DFT results

Crystal, Symmetry, Theory, Average vacancy-set energy [eV]
FeB-type HfSi, -, r2SCAN meta-GGA, 2.31
B2 ScRh, Pm-3m, r2SCAN meta-GGA, 1.91
UV2Al20, Fd-3m, r2SCAN meta-GGA, 0.77
VCo4Ga3, I4/mmm, r2SCAN meta-GGA, 0.89
HoCoGe, Pnma, r2SCAN meta-GGA, 1.81
MnP-type PdSi, -, r2SCAN meta-GGA, 0.86
PbGd4Sb2, I-42d, r2SCAN+rVV10, 1.72
K7Cs6, P6_3/mmc, r2SCAN+rVV10, 0.34